Formula  Space group  Method  Static dielectric constant ε0
BaMnO3  P63cm  r2SCAN+U and HSE06  23
tetragonal Ca₃Mn₂O₇  -  r2SCAN+U and PBEsol+U  33
BiGaAl2S6  C2/c  r2SCAN and r2SCAN+rVV10  13
lanthanum gallium selenide (LaGaSe₂)  Cm  r2SCAN and r2SCAN+rVV10  22
marinite Li₂Fe(SO₄)₂  -  r2SCAN+U and HSE06  6
calcium lanthanum molybdenum oxide (CaLa₂MoO₆)  P2₁/c  r2SCAN+U and HSE06  24
cesium iron bromide (Cs₃Fe₂Br₉)  P6₃/mmc  r2SCAN+U+rVV10 and HSE06  7
MnTiV2O6  P1  r2SCAN+U and HSE06  19
strontium indium fluoride (SrInF₅)  C2/c  r2SCAN  6
Li₂B₃O₄F₃  P2₁2₁2₁  r2SCAN  4
C₂H₆SeSCl₂  P2₁  r2SCAN and r2SCAN+rVV10  7
strontium iron niobium oxide (Sr₄FeNbO₈)  Cmmm  r2SCAN+U and HSE06  28
Ag4HgGe2S7  Cc  r2SCAN  13
Nowotny–Juza LiZnN  -  r2SCAN  15
ScPSe3S  P-1  r2SCAN and r2SCAN+rVV10  10
KCaBe2(BO3)2F  P-31c  r2SCAN  7
Bi2GeTe4  R-3m  r2SCAN and r2SCAN+rVV10  421
magnesium chromium tin selenide (MgCr₂SnSe₆)  R3  r2SCAN and HSE06  17
Ba5SrTe6  C2/m  r2SCAN and r2SCAN+rVV10  11
calcium lutetium oxide (Ca₃Lu₄O₉)  R3  r2SCAN  16
Tl2Fe(SO4)2·6H2O  P21/c  r2SCAN+U and HSE06  9
Er2SiO4S  Cmce  r2SCAN  13
BaCaVO(PO₄)₂  P2₁/c  r2SCAN+U and HSE06  10
CuPdO2  Pmna  r2SCAN and HSE06  9
indium aluminum antimonide (InAlSb₂)  P4̄m2  r2SCAN and r2SCAN+rVV10  14
magnesium indium titanium sulfide (Mg₂In₃TiS₈)  R3̄m  r2SCAN and HSE06  12
potassium iron fluoride (KFeF₄)  Cmcm  r2SCAN+U and HSE06  7
Na₂MoO₂F₄  P2₁/c  r2SCAN  5
WO₂Cl₂  Pmc2₁  r2SCAN and r2SCAN+rVV10  6
double perovskite Sr₂YRuO₆  -  r2SCAN and HSE06  22
triclinic La₂W₂O₉  -  r2SCAN  24
BaSeS  Cmcm  r2SCAN and r2SCAN+rVV10  12